DFT results

## Ag2F4K (space group No. 15)
DFT-r2SCAN results
calculated direct band gap: 0.49 eV

## LaNiRh2Sc2Sn3 (space group No. 38)
DFT-r2SCAN results
avg. Bader vol. (La): 20.0 Å^3
avg. Bader vol. (Sc): 11.7 Å^3
avg. Bader vol. (Ni): 16.1 Å^3
avg. Bader vol. (Rh): 24.3 Å^3
avg. Bader vol. (Sn): 23.5 Å^3

## AsNi2PSr (space group No. 107)
DFT-r2SCAN results
optical absorption per unit volume of a small spherical particle in water between 400 and 700 nm: 29 μm²/μm³
optical absorption per unit volume of a small spherical particle in water between 700 and 1350 nm: 9.3 μm²/μm³

## CuMgP4Sn2 (space group No. 82)
DFT-r2SCAN results
imaginary dielectric function ε2 (interband only) at 3 eV: 7.3
imaginary dielectric function ε2 (interband only) at 5 eV: 12